Computed values

Within PBEsol, Mn_Rh at the Σ3 (112)[1-10] STGB in CsCl-type RhAl (1 solute atom per 0.87 nm²) (remark: not checked against measurements) is found to have an energy of the solute at its most stable segregation site minus that on a substitutional site in bulk RhAl of 0.43 eV.